When a bilayer of BiTeI (I-Bi-Te from the bottom) on BiTeI (Te-Bi-I from the bottom) in AbC AbC stacking (sites lettered from the bottom, anions in capitals) is calculated with rev-vdW-DF2 (remark: not checked against measurements), the interlayer shear mode of rigid layers is 10.8 cm-1 and the interlayer breathing mode of rigid layers is 20.9 cm-1.